Simulation summary

r2SCAN+rVV10 predicts that tetragonal MgF2(110) grown on cubic Ag2MoO4(110) has a work per unit area to separate the interface into two free surfaces of 0.560 J/m2, a minimum interfacial distance of 2.01 Å and an interface dipole barrier of 0.213 eV.
r2SCAN+rVV10 gives L12 VRh3(110) grown on orthorhombic AlGaN2(100) [wurtzite (11-20)], coincidence cell 3 (remark: this method failed a lab check: work of separation) a work per unit area to separate the interface into two free surfaces of 2.89 J/m2.
r2SCAN+rVV10 predicts that P4/nmm PrOBr(001) on I4/mmm Rb2CaH4(001) has a work per unit area to separate the interface into two free surfaces of 0.159 J/m2, a minimum interfacial distance of 3.47 Å and an interface dipole barrier of 0.250 eV.
r2SCAN+rVV10 predicts that Os(0001) on ZrN(001) (rock salt structure) has a reversible work per unit area to separate the interface into two free surfaces of 3.38 J/m2, an adhesion work (no more than twice the surface energy of the metal) of 3.38 J/m2, a contact angle (CA) of 94.2 ° and a vertical distance across the interface of 2.51 Å.
r2SCAN+rVV10 predicts that Fm-3m CaF2(111) on P63/mmc InGaO3(0001) has a work per unit area to separate the interface into two free surfaces of 0.798 J/m2, a minimum interfacial distance of 1.86 Å and an interface dipole barrier of -1.14 eV.
r2SCAN+rVV10 predicts that orthorhombic YCuS2(100) grown on cubic GaAs(100) has a work per unit area to separate the interface into two free surfaces of 0.638 J/m2, a minimum interfacial distance of 2.49 Å and an interface dipole barrier of -0.168 eV.
r2SCAN+rVV10 predicts that C2/c ZrMo2O8(11-1) on C2/c Nb2O5(111) has a work per unit area to separate the interface into two free surfaces of 1.04 J/m2, a minimum interfacial distance of 2.00 Å and an interface dipole barrier of 0.733 eV.
r2SCAN+rVV10 predicts that B2 TbZn(100) grown on cubic SrO(100) (remark: this method failed a lab check: work of separation) has a work per unit area to separate the interface into two free surfaces of 1.60 J/m2.
r2SCAN+rVV10 predicts that hexagonal AlN(11-20) grown on tetragonal Ba3SiO5(110) has a work per unit area to separate the interface into two free surfaces of 1.99 J/m2, a minimum interfacial distance of 1.80 Å and an interface dipole barrier of 2.45 eV.
r2SCAN+rVV10 gives sillenite-type Bi12SiO20(110) grown on cubic Sc2O3(110) a work per unit area to separate the interface into two free surfaces of 1.32 J/m2, a minimum interfacial distance of 2.07 Å and an interface dipole barrier of 0.347 eV.
r2SCAN+rVV10 gives Rh(001) on CaSnO3(001) (orthorhombic perovskite structure) (remark: this method failed a lab check: a work of adhesion's change between two substrates) a reversible work per unit area to separate the interface into two free surfaces of 2.21 J/m2, an adhesion work (no more than twice the surface energy of the metal) of 2.21 J/m2 and a contact angle (CA) of 106 °.
r2SCAN+rVV10 gives cubic CoSi2(110) grown on cubic CaS(100) (remark: this method failed a lab check: work of separation) a work per unit area to separate the interface into two free surfaces of 0.704 J/m2.
r2SCAN+rVV10 predicts that cubic ScS(100) grown on A15 W(100) has a work per unit area to separate the interface into two free surfaces of 3.14 J/m2, a minimum interfacial distance of 2.49 Å and a CPD of -2.24 eV.
r2SCAN+rVV10 predicts that tetragonal Mo3B2(201) grown on rhombohedral B6P(10-11) (remark: this method failed a lab check: work of separation) has a work per unit area to separate the interface into two free surfaces of 3.81 J/m2.
r2SCAN+rVV10 predicts that Ni(111) deposited on Ti-terminated 211 MAX-structured Ti2SC(0001) has a reversible work per unit area to separate the interface into two free surfaces of 4.97 J/m2, an adhesion work (no more than twice the surface energy of the metal) of 4.94 J/m2 and a vertical distance across the interface of 2.16 Å.
r2SCAN+rVV10 gives trigonal Si3N4(10-10) grown on rhombohedral LaAlO3(10-14) a work per unit area to separate the interface into two free surfaces of 3.32 J/m2, a minimum interfacial distance of 1.65 Å and an interface dipole barrier of 3.25 eV.